Calculated properties

YCu4Zn2(110) slab (space group I4/mmm) by DFT (r2SCAN) -> surface formation energy 1.35 J/m2
GeSiSe3(210) slab (space group P21/c) by r2SCAN+D4 (remark: perhaps lowered by a distortion) -> surface formation energy 0.20 J/m2
SbTeS3(011) slab (space group P21/m) by r2SCAN+rVV10 (remark: perhaps lowered by a distortion) -> surface formation energy 0.10 J/m2
K2CuTaSe4 (space group Fddd), (012) surface by r2SCAN+rVV10 -> surface formation energy 0.28 J/m2
CuMg2InSe4(010) slab (space group Pmn21) by DFT (r2SCAN) -> surface formation energy 0.44 J/m2
RbSnTe3(100) slab (space group P-1) by r2SCAN+rVV10 -> surface formation energy 0.18 J/m2
CdIn2SnAs4 (space group I-42m), (211) surface by DFT (r2SCAN) -> surface formation energy 0.64 J/m2
CuZn2InS4 (space group Pmn21), (100) surface by DFT (r2SCAN) -> surface formation energy 0.50 J/m2
Cs2SnTe5(102) slab (space group I4/mcm) by r2SCAN+rVV10 -> surface formation energy 0.37 J/m2
Ge4As2Te7(0001) slab (space group R-3m) by r2SCAN+D4 -> surface formation energy 0.13 J/m2
Zr3SiC(023) slab (space group Cmcm) by DFT (r2SCAN) -> surface formation energy 2.15 J/m2
AgCd2AlTe4(110) slab (space group I-42m) by r2SCAN+rVV10 -> surface formation energy 0.41 J/m2
cadmium cyanamide(01-12) slab (space group R-3m) by DFT (r2SCAN) -> surface formation energy 0.41 J/m2
Ga2Se5(10-1) slab (space group C2/m) by r2SCAN+rVV10 -> surface formation energy 0.17 J/m2
monoclinic SrBiO3(111) slab by r2SCAN+rVV10 (remark: perhaps lowered by a distortion) -> surface formation energy 0.87 J/m2
Zr3SiO8(112) slab (space group I-42m) by DFT (r2SCAN) -> surface formation energy 1.54 J/m2
TeSe(110) slab (space group P1) by r2SCAN+rVV10 -> surface formation energy 0.24 J/m2
Hf3Si2(201) slab (space group P4/mbm) by r2SCAN+rVV10 -> surface formation energy 2.36 J/m2
MnFe14Ga(010) slab (space group Cmmm) by DFT (r2SCAN) -> surface formation energy 2.29 J/m2
TlTiSbO6(10-11) slab (space group P312) by DFT (r2SCAN) (remark: may be polar) -> surface formation energy 0.95 J/m2
Cu2CdSiSeS3(001) slab (space group Cm) by r2SCAN+rVV10 (remark: may be polar) -> surface formation energy 1.16 J/m2
P8Te3 (space group R-3m), (01-18) surface by r2SCAN+D4 -> surface formation energy 0.12 J/m2
cubic rubidium hexafluorogermanate(111) slab by DFT (r2SCAN) -> surface formation energy 0.13 J/m2
B20 manganese monosilicide(110) slab by r2SCAN+rVV10 -> surface formation energy 2.12 J/m2
Sr3SnN3(3-2-12) slab (space group R-3) by DFT (r2SCAN) -> surface formation energy 0.70 J/m2
Zr2AsSe (space group R3m), (01-18) surface by DFT (r2SCAN) -> surface formation energy 0.85 J/m2
CuMgAuSiTe4 (space group I-4), (103) surface by r2SCAN+rVV10 (remark: may be polar) -> surface formation energy 0.41 J/m2
NbWB3(170) slab (space group Cmcm) by DFT (r2SCAN) -> surface formation energy 2.25 J/m2
ScAsTe (space group Pnma), (101) surface by r2SCAN+D4 -> surface formation energy 0.67 J/m2
B2 ScPt(211) slab by DFT (PBEsol) -> surface formation energy 1.49 J/m2
cubic strontium titanate(100) slab by DFT (r2SCAN) -> surface formation energy 1.35 J/m2
Mg5Ag3(321) slab (space group I4/mcm) by DFT (r2SCAN) -> surface formation energy 0.91 J/m2